Simulation summary

MACE-MPA-0 (machine-learned potential) predicts that anti-CdI2-type tungsten hemicarbide (+1.6% biaxial strain in the (0001) plane, other dimensions held) has an E_strained − E_unstrained of 12.81 meV per atom and an average in-plane stress (σxx + σyy)/2 (tensile > 0) of 9.972 GPa.
CHGNet 0.3.0 (machine-learned potential) gives an isolated sheet of Al2GaIn3Se6 (+1.5% uniaxial strain along a shortest lattice vector) an E_strained − E_unstrained of 0.418 meV per atom and an in-plane uniaxial stress (+ tensile, − compressive) of 0.297 N/m.